Simulation summary

Crystal & Symmetry & System & Theory & Remark & Result \\
\hline
VWRh4 & P2/m & - & PBEsol+DMFT & - & largest lasting moment of a d shell in the paramagnet 0.235 μB; largest instantaneous moment of a d shell 1.845 μB; mass enhancement of the quasiparticles 1.176 \\
Cs2MnF5 & P4/mmm & Mg substituting for Mn, 1 in 4 & PBEsol+DMFT & not the ground state & largest lasting moment of a d shell in the paramagnet 3.916 μB; largest instantaneous moment of a d shell 3.973 μB \\
Ag4TeO4S & P213 & Ti substitutional on Ag (6-fold site), 1 in 16 & PBEsol+DMFT & - & largest lasting moment of a d shell in the paramagnet 1.056 μB; largest instantaneous moment of a d shell 1.588 μB \\
HfZr3VN5 & I4mm & - & PBEsol+DMFT & not the ground state & largest lasting moment of a d shell in the paramagnet 2.279 μB; largest instantaneous moment of a d shell 2.596 μB \\